DFT results

We ran r2SCAN+rVV10 on GaMe3 adsorbed on bare hexagonal La2O3(0001) (coverage 0.83 per nm², intact) and found that its length of the shortest adsorbate-to-surface C-La bond is 3.08 Å, its length of the shortest adsorbate-to-surface Ga-O bond is 1.97 Å and its largest adsorption-induced change in Ga-C bond length is 0.044 Å.